Simulation summary

Calculations on an O vacancy with 2 Al in place of 2 Hf beside it near the interface of amorphous HfO2 on amorphous In3GaZn2O8 (0.1 Å into the amorphous HfO2 from interface 1) with HISS (remark: one site in one model; shallow levels aren't counted; a nearby site is lower; a lower state of another sort isn't counted; includes a wider rearrangement of the stack) yield a stable charge with the Fermi level at the VBM of amorphous In3GaZn2O8 of 2 e and a stable charge with the Fermi level at the CBM of amorphous In3GaZn2O8 of 0.00 e.
With HISS, we obtain for missing O atom near the interface of amorphous Al<sub>2</sub>O<sub>3</sub> with amorphous In<sub>3</sub>GaZn<sub>2</sub>O<sub>8</sub> (2.6 Å from interface 1 on the amorphous In<sub>3</sub>GaZn<sub>2</sub>O<sub>8</sub> side) (remark: one site in one model; shallow levels aren't counted; the defect moves or rebonds away from this site; a lower structure may be missing) a stable charge with the Fermi level at the VBM of amorphous In3GaZn2O8 of 2 e and a stable charge with the Fermi level at the CBM of amorphous In3GaZn2O8 of 0.00 e.